Compound	Space group	Method	Remark	Formation energy [eV/atom]
Co2PtGeSi2	P4/mmm, #123	RPA@PBEsol	doubtful: it includes the strain energy of another functional's geometry	-0.1